the bcc Mo(111) surface vacancy (unreconstructed) was studied in RPBE + transition-state theory with r2SCAN vibrations (remark: the same calculation in r2SCAN missed its lab check on pure metals' adatoms; this ideal face wouldn't be stable in equilibrium), where its log10 of the defect diffusivity in cm²/s at 300 °C equals -13.6, its log10 of the surface-layer thickness times mass-transport surface diffusivity, δD_s, in cm³/s at 100 °C equals -35.6, its log10 of the surface-layer thickness times mass-transport surface diffusivity, δD_s, in cm³/s at 300 °C equals -26.3 and its log10 of the surface-layer thickness times mass-transport surface diffusivity, δD_s, in cm³/s at 400 °C equals -23.7.

the Zr adatom on Si/Zr-terminated CrB-type ZrSi(111) (ideal cut, lowest-energy termination) was studied in RPBE + transition-state theory with r2SCAN vibrations (remark: the same calculation in r2SCAN missed its lab check on pure metals' adatoms; uses lower magnetic states in which it wasn't relaxed; the path runs obliquely to this direction), where its log10[D<sub>d</sub> (cm²/s)] across [1-10] at T = 300 °C equals -8.6, its log10(δD_s / cm³ s⁻¹) at 100 °C across [1-10], stoichiometric crystal equals -54.8, its log10(δD_s / cm³ s⁻¹) at 300 °C across [1-10], stoichiometric crystal equals -38.7 and its log10(δD_s / cm³ s⁻¹) at 400 °C across [1-10], stoichiometric crystal equals -34.2.

Within RPBE + transition-state theory with r2SCAN vibrations, the Nb adatom on the Si-terminated C40 NbSi<sub>2</sub>(10-11) surface (as-cleaved surface cell kept, top atoms shifted to the lowest minimum found) (remark: the same calculation in r2SCAN missed its lab check on pure metals' adatoms; its lowest form is Nb on Si's site plus Si adatom; a lower path may exist; this form of the face wouldn't be stable in equilibrium) is found to have a log10 D<sub>defect</sub> (cm²/s) at 300 °C, ∥ [010] of -14.6, a log10(δD_s / cm³ s⁻¹) at 100 °C along [010], stoichiometric crystal of -42.9, a log10(δD_s / cm³ s⁻¹) at 300 °C along [010], stoichiometric crystal of -31.9 and a log10(δD_s / cm³ s⁻¹) at 400 °C along [010], stoichiometric crystal of -28.8.

Within r2SCAN + transition-state theory with r2SCAN vibrations, the Co vacancy on Si-terminated fluorite CoSi2(111) (ideal cut, lowest-energy termination) (remark: this method missed its lab check on pure metals' adatoms; the vibrations may not be converged with the k-points; the saddle point is unconfirmed; the vibrations' electronic state is unsure; this ideal face wouldn't be stable in equilibrium) is found to have a log10 of the defect diffusivity in cm²/s at 300 °C of -13.8.

Within r2SCAN + transition-state theory with r2SCAN vibrations, a Si interstitial (Si<sub>i</sub>) in titanium disilicide (Cmcm) (remark: this method missed its lab check on diffusion in compounds) is found to have a base-10 logarithm of the b-axis defect diffusivity in cm²/s at 300 °C of -13.1.

Within PBEsol + transition-state theory with r2SCAN vibrations, the Y vacancy (V<sub>Y</sub>) in Al<sub>3</sub>Y (P6<sub>3</sub>/mmc) (remark: the same calculation in r2SCAN missed its lab check on diffusion in compounds; a lower path may exist; an unusually large prefactor, for which the harmonic approximation is untested) is found to have a log10 of the defect diffusion coefficient along the c axis in cm²/s at 300 °C of -28.3.

An Al interstitial (Al<sub>i</sub>) in Al<sub>2</sub>Ti (Cmmm) (a < b setting) was studied in PBEsol + transition-state theory with r2SCAN vibrations (remark: the same calculation in r2SCAN missed its lab check on diffusion in compounds; the barrier is too low for transition-state theory), where its log10 of the defect diffusion coefficient along the c axis in cm²/s at 300 °C equals -3.1.

An Al interstitial (Al<sub>i</sub>) in Al<sub>8</sub>Mo<sub>3</sub> (C2/m) (unit cell angle β = 101°) was studied in RPBE + transition-state theory with r2SCAN vibrations (remark: the same calculation in r2SCAN missed its lab check on diffusion in compounds; the barrier is too low for transition-state theory), where its base-10 logarithm of the b-axis defect diffusivity in cm²/s at 300 °C equals -3.4.